Computed values

Formula  Symmetry  System  Method  Result
monoclinic indium gallium aluminum antimonide In₂GaAl₃Sb₆  Pm, no. 6  -  HSE  calculated widest band gap in the vicinity of the Fermi level 1.087 eV; calculated gap between the highest occupied and lowest unoccupied levels 1.087 eV
orthorhombic Ba3 Ge1 O1 (001) surface  Pnma, no. 62  14.9-Å-thick slab  r²SCAN+D3(BJ)  CBM depth below vacuum 1.41 eV
RaSrBr4  R-3m  neutral Sr interstitial, 24-atom cell, from the pure elements  GGA-PBEsol  ΔE_f 1.56 eV
Y6ZnTe3S2  C2/m  Cl substituting for S, 1 in 6  HSE  N(E) within ~0.4 eV of E_F 0.339 states/eV per atom